First-principles data

- Sn2Se3S (space group R-3m, No. 166): DFT (PBEsol) formation energy -0.36 eV/atom
- Pt3HfSi4 (space group Pm, No. 6), +2.4% uniaxial strain along [100], other dimensions held: r2SCAN meta-GGA mean nearest-neighbor separation 2.479 Å, d_min(Si–first shell) 2.423 Å, distance from silicon to the furthest atom in its first coordination sphere 2.902 Å
- SiGe (space group Cm, No. 8), +3% uniaxial strain along [100]: GFN1-xTB (tight binding) (remark: doubtful: the gap is so narrow that the bands may be crossed or inverted) computed direct band gap 0.220 eV
- LaYO3 (space group C2/m), -1% biaxial strain in the (001) plane: r2SCAN meta-GGA mean atomic volume 14.8 Å³ per atom